Computed values

HgZnSSe (Pmm2); SevenNet-0 (machine-learned potential); formation energy from the elements -0.44 eV/atom
Au2CuClBr2 (P3m1); LDA (remark: doubtful: it includes the strain energy of another functional's geometry); formation energy from the elements -0.04 eV/atom